Formula & Space group & System & Functional & Remark & Result \\
\hline
tetragonal PbTiO3 & P4mm & interstitial As & DFT-r2SCAN & - & Q$_{Bader}$(As), q = +5 2.21 e; Q$_{Bader}$(As), q = +3 1.80 e; Q$_{Bader}$(As), q = -1 -0.23 e \\
gas-phase reaction TeMe(NiPr2) → TeMe + NiPr2 & - & - & a collision-limit estimate on ωB97M(2)//PBE0-D3(BJ) & not checked against measurements; spin-orbit coupling is treated only roughly & log10(k∞,max/s⁻¹) at 200 °C 0.0; log10(k∞,max/s⁻¹) at 300 °C 3.3; log10(k∞,max/s⁻¹) at 400 °C 5.7 \\
a-In–Ga–Zn–O with cation ratio In:Ga:Zn = 1:1:4 & - & Zn atom (bonded to 4 O at 1.94 to 1.99 Å) (the lower in coupling of 2 such), non-defective cell, melt-quench realization 3 & DFT-r2SCAN & such values missed their lab check; a learned potential made the glass; the sign means little, as η is near 1 & C_Q(⁶⁷Zn) 11.8 MHz; quadrupole asymmetry parameter η 0.97 \\
amorphous SiO$_{2}$ surface with an OH density of 4.1 nm⁻² & - & Hf(NO3)4 adsorbed on a full inhibitor layer of bis(dimethylamino)dimethylsilane (bound by SiMe2(NMe2)2 + H* → SiC4H12N* + C2H7N; 2.1 per nm²), less one molecule per cell,, supercell area 1.45 nm², p$_{gas}$ = 10 Pa & transition-state theory on r2SCAN+rVV10 & not checked against measurements; one patch of a glass that a learned potential made; the reference layer relaxed to a lower form; the slab has a lower form; with estimated vibrations & log10 of the fractional coverage of physisorbed or chemisorbed intact molecules in equilibrium with the gas at 250 °C, not counting reactions -6.0 \\
an isolated pair of neutral V and Se atoms & - & lowest electronic state found, relative to the separate atoms & scalar-relativistic CCSD(T) & not checked against measurements; less sure, as one determinant describes the pair poorly & interaction energy ΔE$_{int}$ at 1.2 Å 44.62 eV \\
gas-phase reaction Al(N(CH3)2)2(EtCp) → Al(cyclo[C(CHCH3)CHCHCHCH])(N(CH3)2) + HN(CH3)2 & - & - & ωB97M-V//PBE0-D3(BJ) & this method missed its lab check on main-group barriers; the saddle lies below the separated products & ΔH‡(298 K), single step 152.4 kJ mol⁻¹ \\
InGaZnO$_{4}$ & No. 10 & Mn$_\text{Ga}$ center, Ga and Zn ordered in rows, charge 0, spin 2, about Cs symmetry, nucleus: Zn with 4 O at 1.97 to 2.03 Å, 3.13 Å from the atom with the most spin, mean of 2 alike & DD-PBE0 on HSE06 geometries & - & C$_{Q}$(⁶⁷Zn) 8.73 MHz; Voronoi spin population of the atom 0.003 electrons \\
monoclinic P21/c ZrO$_{2}$ with 18.8% cation-site Bi doping and 4.69% of O sites vacant for charge compensation & - & fully relaxed Zr$_{26}$Bi$_{6}$O$_{61}$ supercell, one special quasi-random structure & r2SCAN+rVV10 & - & mean net Bader charge of Bi 1.95 e; mean net Bader charge of Zr 2.67 e; mean net Bader charge of O -1.33 e \\